cubic indium aluminum arsenide InAl3As4 (P-43m), point defect O_As, an ordered alloy / DFT-r2SCAN / Bader charge of the O atom (defect charge +1) -1.66 e / Bader charge of the O atom (defect charge -1) -1.72 e